Compound; Symmetry; System; measured; Method; Result
4H-zinc(II) sulfide; P6₃mc, No. 186; -; band gap = 3.85 eV (4H); WC; calculated band gap 2.08 eV
hexagonal MoRu; P6̄m2, No. 187; -1.2% biaxial strain in the (0001) plane; -; PET-OMAD-S (machine-learned potential); "energy relative to the unstrained cell 8.622 meV/atom; mean in-plane stress, positive in tension -7.770 GPa"